Formula & Symmetry & Case & Theory & Result \\
\hline
manganese palladium antimonide MnPd₆Sb & P4/mmm & - & DFT-PBEsol & density of states within about 0.4 eV of the Fermi energy 0.666 states/eV per atom; spin polarization P close to the Fermi level 12.30 %; maximum local spin moment 3.867 Bohr magnetons \\
barium scandium zirconium oxide Ba₃ScZr₂O₉ & P3̄m1 & substitutional calcium on the barium site (site 2 of 2), 1 of 6 replaced & DFT-PBEsol & density of states within about 0.4 eV of the Fermi energy 0.703 states/eV per atom \\